DFT results

[DFT-LDA] InI in No. 63, (010) facet, thickness t = 18.7 Å: IP = 4.81 eV
[DFT-LDA] GeSb2Se2Te2 in R3m, sheet, 1 layer (remark: doubtful): IP = 5.78 eV
[DFT-LDA] wurtzite ZnTe in No. 186, (11-20) facet, thickness t = 8.5 Å: IP = 5.51 eV; vs measured: ZnTe (phase not stated): ionisation energy 5.76 eV (photothreshold)
[r2SCAN+D3(BJ)] NbMoReS6, neutral sulfur vacancy (next to 2 Mo and 1 Nb) in a sheet, calculated in a cell of 27 atoms: IP = 5.85 eV
[GGA-PBE] BeZnO2 in P3m1, (11-20) surface, 8.9 Å film: IP = 5.95 eV
[r²SCAN] chalcopyrite CuGaS2, (110) facet, thickness t = 5.6 Å: IP = 5.65 eV
[PBE0@PBE] ε-In2S3, (10-11) facet, thickness t = 8.2 Å: IP = 7.72 eV
[HSE06@PBE] Ga3AsP2 in No. 36, (100) facet, thickness t = 11.6 Å: IP = 5.66 eV
[GGA-PBEsol] ordered Zr0.5Ti0.5O2 in No. 88, (001) facet, thickness t = 10.4 Å: IP = 7.41 eV
[GGA-PBEsol] ordered GeS0.25Se0.25Te0.5 in No. 8, (010) facet, thickness t = 4.0 Å: IP = 4.59 eV
[GGA-PBE] alpha-CdSO4, (100) facet, thickness t = 13.0 Å: IP = 7.46 eV
[WC] InGaNAs in R3m, (11-20) surface, 7.6 Å film: IP = 5.02 eV
[GGA-PBE] w-BN, (11-20) facet, thickness t = 10.2 Å: IP = 6.70 eV
[r2SCAN+D3(BJ)-ATM] monoclinic Cu2GeS3 in Cc, (010) surface, 11.3 Å film: IP = 5.14 eV
[rev-vdW-DF2] ordered AlP0.2As0.8 in No. 160, (11-20) facet, thickness t = 8.0 Å: IP = 5.60 eV
[r²SCAN] Li2SnN2 in No. 164, (11-20) facet, thickness t = 8.1 Å: IP = 4.43 eV
[GGA-PBEsol] Ga2NP in No. 156, (11-20) facet, thickness t = 5.3 Å: IP = 5.45 eV
[r²SCAN] ordered Cd0.8Hg0.2S in No. 160, (11-20) facet, thickness t = 8.3 Å: IP = 6.13 eV
[r²SCAN] BaAl2Te4 in No. 97, (100) facet, thickness t = 16.9 Å: IP = 5.63 eV
[RPBE] GaAl5P2As4 in Cm, (010) surface, 6.0 Å film: IP = 5.12 eV
[r²SCAN] BiSb3S3Te3 in No. 8, two-dimensional crystal, 1L (remark: doubtful): IP = 5.46 eV
[DFT-LDA] ordered HgS0.5Te0.5 in No. 160, (11-20) facet, thickness t = 4.3 Å: IP = 5.37 eV
[GGA-PBEsol] WSeTe, neutral tellurium vacancy in a sheet, calculated in a cell of 36 atoms (remark: doubtful): IP = 4.94 eV
[MS2] MoSeTe in No. 156, two-dimensional crystal, 2-layer slab (remark: doubtful): IP = 5.67 eV
[PBE0@PBE] Na4ZrCO6 in No. 5, (100) facet, thickness t = 4.7 Å: IP = 5.78 eV
[HSE06@PBE] ordered AlAs0.5Sb0.5 in No. 156, (11-20) facet, thickness t = 6.3 Å: IP = 5.42 eV
[rev-vdW-DF2] Tl2Ti2AsPSe10 in Cm, sheet, 1 layer: IP = 5.84 eV
[PBEsol+D3] rutile ZnF2 in No. 136, (110) facet, thickness t = 13.6 Å: IP = 8.16 eV
[revPBE] In3P2Sb in No. 156, (11-20) facet, thickness t = 4.3 Å: IP = 4.97 eV
[PBE+D3(BJ)] BiSbSe2Te in No. 160, two-dimensional crystal, 1L: IP = 5.58 eV
[HSE06@PBE] t-HfO2, (100) facet, thickness t = 3.6 Å: IP = 7.25 eV
[GGA-PBEsol] ordered Mg0.5Zn0.5O in No. 166, (10-10) facet, thickness t = 4.3 Å: IP = 4.10 eV